DFT results

HSE06 run on orthorhombic TaNbGe (Pnma) finished: theoretical band gap = 0.0 eV
r2SCAN+D4 run on rhombohedral MgTe (R-3m), free-standing 2D crystal, 3 layers finished: electron affinity = 3.1 eV
PBEsol run on hexagonal UCoSn (P-62m) finished: energy of formation = -0.1 eV per atom
PBEsol run on triclinic Au10Zn2Bi (P-1), neutral interstitial carbon (C_i), 26-atom cell finished: density of states within about 0.4 eV of the Fermi level = 0.320 states/eV per atom
WC run on trigonal Cs3RbNa2As2 (P3m1), (11-20)-oriented surface, 10.8 Å film (remark: doubtful: it includes the strain energy of another functional's geometry) finished: surface energy = 0.3 J/m²
PBEsol run on orthorhombic Mn5B3 (Fmmm) (remark: doubtful: it relaxed to a cell whose proportions differ from the given one's by over 8%) finished: density of states within about 0.4 eV of the Fermi level = 0.857 states/eV per atom, spin polarisation near the Fermi level = 31.51 %, largest spin moment on one atom = 1.342 μB
r2SCAN run on tetragonal Mn2Co4PbSb (P4/mmm) finished: net moment = 1.4 μB per atom
PBEsol run on fluorite-type platinum dialuminide, Bi substituting for Al, 1 in 16 finished: substitution energy = 1.8 eV
HLE17 run on orthorhombic BeZnS2 (Pmn2_1), (010)-oriented surface, 14.5 Å film finished: theoretical smallest direct gap = 4.153 eV
r2SCAN run on trigonal Pb2CdSeTe2 (P-3m1), arsenic-for-tellurium substitution (AsTe), 1 in 8 finished: lattice constant a = 4.414 Å, lattice constant c = 10.69 Å, mean distance from the doped site to its 6 nearest neighbours = 2.956 Å, change in volume per atom = -2.110 %
optB88-vdW run on tetragonal Ti4Rh5Cu (P4/mmm), neutral vacancy on the rhodium sublattice (VRh) (site 1 of 3), 40-atom cell, from the pure elements (remark: doubtful: it includes the strain energy of another functional's geometry) finished: defect formation energy = 1.9 eV
BLYP run on trigonal Y6RuIn2 (P31m) finished: density of states within about 0.4 eV of the Fermi level = 1.269 states/eV per atom